Compound  Symmetry  Case  Method  Remark  Result
BaZnGa2In  I-4m2  cell parameters taken from BaZnGa2Al  r2SCAN meta-GGA  -  mean distance to the nearest neighbour 2.770 Å; mean distance from the In site to its 4 nearest neighbours 2.696 Å
Co7Ni  P-6m2  on the lattice of Co7Pd  r2SCAN meta-GGA  -  mean distance to the nearest neighbour 2.503 Å; mean distance from the Ni site to its 12 nearest neighbours 2.519 Å
Sc3AsSeS  Imm2  -1.5% biaxial strain in (001), no Poisson relaxation  r2SCAN meta-GGA  -  mean distance to the nearest neighbour 2.622 Å; shortest distance from Sc to its first shell of neighbours 2.592 Å; longest distance from Sc to its first shell of neighbours 2.771 Å
ZrW2NbC4  C2/m  -  r2SCAN meta-GGA  doubtful: the cells may differ in a second way, such as a distortion that only some of them made, so their differences needn't come from the stated change  mean distance to the nearest neighbour 2.179 Å; lattice constant a 10.43 Å; lattice constant b 3.149 Å; lattice constant c 5.528 Å; β of the conventional cell 99.48 °; mean distance from the Nb site to its 6 nearest neighbours 2.244 Å
Ag2Al2S3Te  C2  +1.6% strain along the [001] axis, no transverse cell relaxation  HSE06 hybrid DFT  -  mean distance to the nearest neighbour 2.392 Å; shortest distance from Al to its first shell of neighbours 2.270 Å; longest distance from Al to its first shell of neighbours 2.278 Å
C2H6Hg  P21/c  [001], [010] shear strain component = +2.25%  HSE06+D3  -  mean distance to the nearest neighbour 1.204 Å; shortest distance from Hg to its first shell of neighbours 2.105 Å; longest distance from Hg to its first shell of neighbours 2.107 Å
rutile-type tantalum(IV) oxide  -  -3.6% biaxial strain in (110), no Poisson relaxation  r2SCAN meta-GGA  -  mean distance to the nearest neighbour 1.954 Å; shortest distance from O to its first shell of neighbours 1.923 Å; longest distance from O to its first shell of neighbours 2.059 Å
Sc4SiGeO10  I-4m2  [110], [001] shear strain component = +1.5%  HSE06 hybrid DFT  -  mean distance to the nearest neighbour 1.843 Å; shortest distance from Si to its first shell of neighbours 1.641 Å; longest distance from Si to its first shell of neighbours 1.644 Å
Cs3K2AuSb2  R-3m  cell parameters taken from Cs3K2AuAs2  HSE06 hybrid DFT  -  mean distance to the nearest neighbour 3.211 Å; mean distance from the Sb site to its first shell of neighbours 2.624 Å
NiNa2Mn2O6  R3  cell parameters taken from NiAg2Mn2O6  GGA-PBEsol  -  mean distance to the nearest neighbour 2.018 Å; mean distance from the Na site to its 11 nearest neighbours 2.656 Å
In4Al2NAs5  Pm  on the lattice of In4Al2NP5  r2SCAN meta-GGA  -  mean distance to the nearest neighbour 2.334 Å; mean distance from the As site to its 4 nearest neighbours 2.484 Å
C2H9N4O4As  Cc  cell parameters taken from C2H9N4O4P  HSE06+D3  -  mean distance to the nearest neighbour 1.161 Å; mean distance from the As site to its 4 nearest neighbours 1.645 Å